Computed values

r²SCAN+rVV10 predicts that C10H10AuClN2S2 [#15] has an occupation n_2p per C atom of 2.6, an occupied C 2p band centre relative to the VBM of -5.56 eV, an occupation n_3p per S atom of 4.3, an occupied S 3p band centre relative to the VBM of -2.55 eV, an occupation n_3p per Cl atom of 5.7 and an occupied Cl 3p band centre relative to the VBM of -1.53 eV.
r²SCAN+rVV10 gives C14H15NO3 [#4] an occupation n_2p per N atom of 3.6 and an occupied N 2p band centre relative to the VBM of -4.51 eV.
r2SCAN predicts that ScZr5N4 [#12] has an occupation n_3d per Sc atom of 1.6, a scandium 3d band centre (filled states only, Fermi level at zero) of -3.55 eV, an occupation n_4d per Zr atom of 2.7, a zirconium 4d band centre (filled states only, Fermi level at zero) of -2.53 eV, an occupation n_2p per N atom of 4.1 and a nitrogen 2p band centre (filled states only, Fermi level at zero) of -4.82 eV.
r2SCAN predicts that LaRhPdSn [#164] has an occupation n_5d per La atom of 2.0, a lanthanum 5d band centre (filled states only, Fermi level at zero) of -2.47 eV, an occupation n_4f per La atom of 0.2, a lanthanum 4f band centre (filled states only, Fermi level at zero) of -1.95 eV, an occupation n_4d per Rh atom of 8.4 and a rhodium 4d band centre (filled states only, Fermi level at zero) of -2.19 eV.
r²SCAN+rVV10 gives BiInSe3 [#62] an occupation n_6s per Bi atom of 1.9, an occupied Bi 6s band centre relative to the VBM of -10.16 eV, an occupation n_6p per Bi atom of 2.3, an occupation n_5s per In atom of 1.0, an occupied In 5s band centre relative to the VBM of -5.53 eV and an occupation n_5p per In atom of 1.6.
r2SCAN gives Mg2Ag8Au [#12] an occupation n_4d per Ag atom of 9.9, a silver 4d band centre (filled states only, Fermi level at zero) of -4.97 eV, an occupation n_5d per Au atom of 9.8 and a gold 5d band centre (filled states only, Fermi level at zero) of -4.31 eV.
r²SCAN+rVV10 gives NaYGeCl6 [#163] an occupation n_4d per Y atom of 1.6, an occupation n_4s per Ge atom of 2.0, an occupied Ge 4s band centre relative to the VBM of -5.23 eV, an occupation n_4p per Ge atom of 1.5, an occupation n_3p per Cl atom of 5.5 and an occupied Cl 3p band centre relative to the VBM of -2.25 eV.
r2SCAN gives SrAgInF6 [P42nm] an occupation n_4d per Ag atom of 10, an occupied Ag 4d band centre relative to the VBM of -0.66 eV, an occupation n_5s per In atom of 0.4, an occupied In 5s band centre relative to the VBM of -6.28 eV, an occupation n_5p per In atom of 0.5 and an occupied In 5p band centre relative to the VBM of -4.70 eV.
r²SCAN+rVV10 gives NaInSn2Br6 [#1] an occupation n_5s per In atom of 2.0, an occupied In 5s band centre relative to the VBM of -2.14 eV, an occupation n_5p per In atom of 0.8, an occupation n_5s per Sn atom of 1.9, an occupied Sn 5s band centre relative to the VBM of -4.93 eV and an occupation n_5p per Sn atom of 1.5.
r2SCAN gives EuCuGa2 [#63] an occupation n_5d per Eu atom of 1.7, a europium 5d band centre (filled states only, Fermi level at zero) of -2.70 eV, an occupation n_4f per Eu atom of 6.8, a europium 4f band centre (filled states only, Fermi level at zero) of -0.35 eV, an occupation n_3d per Cu atom of 9.7 and a copper 3d band centre (filled states only, Fermi level at zero) of -3.56 eV.
r2SCAN gives Ti4NbNi4P4 [I4/m] an occupation n_3p per P atom of 3.8 and a phosphorus 3p band centre (filled states only, Fermi level at zero) of -5.03 eV.
r²SCAN+rVV10 gives PdAuTe4 [P2/m] an occupation n_4d per Pd atom of 9.1, a palladium 4d band centre (filled states only, Fermi level at zero) of -3.78 eV, an occupation n_5d per Au atom of 9.5, a gold 5d band centre (filled states only, Fermi level at zero) of -5.04 eV, an occupation n_5s per Te atom of 1.9 and a tellurium 5s band centre (filled states only, Fermi level at zero) of -11.73 eV.
r2SCAN gives LaMgFe2Al7 [#55] an occupation n_3p per Al atom of 2.2 and an aluminum 3p band centre (filled states only, Fermi level at zero) of -3.36 eV.
r2SCAN predicts that YMgCuAu [F-43m] has an occupation n_4d per Y atom of 2.6, an yttrium 4d band centre (filled states only, Fermi level at zero) of -2.32 eV, an occupation n_3d per Cu atom of 9.8, a copper 3d band centre (filled states only, Fermi level at zero) of -2.88 eV, an occupation n_5d per Au atom of 9.6 and a gold 5d band centre (filled states only, Fermi level at zero) of -5.08 eV.
r²SCAN+rVV10 predicts that C11H7ClFN3O [#2] has an occupation n_2p per N atom of 3.3, an occupied N 2p band centre relative to the VBM of -4.47 eV, an occupation n_3p per Cl atom of 5.1, an occupied Cl 3p band centre relative to the VBM of -3.35 eV, an occupation n_2p per F atom of 5.2 and an occupied F 2p band centre relative to the VBM of -5.90 eV.
r2SCAN predicts that RhGaGe [Ima2] has an occupation n_4d per Rh atom of 8.4, a rhodium 4d band centre (filled states only, Fermi level at zero) of -3.00 eV, an occupation n_4s per Ga atom of 1.2, a gallium 4s band centre (filled states only, Fermi level at zero) of -6.26 eV, an occupation n_4p per Ga atom of 1.9 and a gallium 4p band centre (filled states only, Fermi level at zero) of -4.22 eV.
r2SCAN predicts that NiRh4CuIn2 [P4/mmm] has an occupation n_3d per Ni atom of 8.6, a nickel 3d band centre (filled states only, Fermi level at zero) of -2.27 eV, an occupation n_4d per Rh atom of 8.4, a rhodium 4d band centre (filled states only, Fermi level at zero) of -2.15 eV, an occupation n_3d per Cu atom of 9.7 and a copper 3d band centre (filled states only, Fermi level at zero) of -2.17 eV.
r2SCAN gives Ca2Pt3GeSi4 [P-4m2] an occupation n_3p per Si atom of 3.0 and a silicon 3p band centre (filled states only, Fermi level at zero) of -4.05 eV.
r2SCAN predicts that Y2Cu12Al5 [#166] has an occupation n_4d per Y atom of 2.2, an yttrium 4d band centre (filled states only, Fermi level at zero) of -2.27 eV, an occupation n_3d per Cu atom of 9.7, a copper 3d band centre (filled states only, Fermi level at zero) of -3.27 eV, an occupation n_3p per Al atom of 2.7 and an aluminum 3p band centre (filled states only, Fermi level at zero) of -3.88 eV.
r2SCAN predicts that CoRhAs [#129] has an occupation n_3d per Co atom of 7.9, a cobalt 3d band centre (filled states only, Fermi level at zero) of -1.98 eV, an occupation n_4d per Rh atom of 8.3, a rhodium 4d band centre (filled states only, Fermi level at zero) of -2.57 eV, an occupation n_4s per As atom of 1.5 and an arsenic 4s band centre (filled states only, Fermi level at zero) of -12.82 eV.
r²SCAN+rVV10 predicts that LaBi2Cu2O4Te2 [#139] has an occupation n_5s per Te atom of 1.8, a tellurium 5s band centre (filled states only, Fermi level at zero) of -11.54 eV, an occupation n_5p per Te atom of 4.7 and a tellurium 5p band centre (filled states only, Fermi level at zero) of -3.01 eV.
r²SCAN+rVV10 predicts that K2NaGaP2 [#72] has an occupation n_3p per K atom of 6.0, an occupied K 3p band centre relative to the VBM of -14.46 eV, an occupation n_4s per Ga atom of 1.0, an occupied Ga 4s band centre relative to the VBM of -6.46 eV, an occupation n_4p per Ga atom of 2.0 and an occupation n_3p per P atom of 4.3.
r2SCAN predicts that LaAgSn [#186] has an occupation n_5d per La atom of 2.1, a lanthanum 5d band centre (filled states only, Fermi level at zero) of -2.43 eV, an occupation n_4f per La atom of 0.2, a lanthanum 4f band centre (filled states only, Fermi level at zero) of -1.81 eV, an occupation n_4d per Ag atom of 9.7 and a silver 4d band centre (filled states only, Fermi level at zero) of -5.28 eV.
r2SCAN predicts that Sr2Pt3ZnAs4 [#115] has an occupation n_5d per Pt atom of 9.0, a platinum 5d band centre (filled states only, Fermi level at zero) of -3.69 eV, an occupation n_3d per Zn atom of 10, a zinc 3d band centre (filled states only, Fermi level at zero) of -7.93 eV, an occupation n_4s per As atom of 1.8 and an arsenic 4s band centre (filled states only, Fermi level at zero) of -11.57 eV.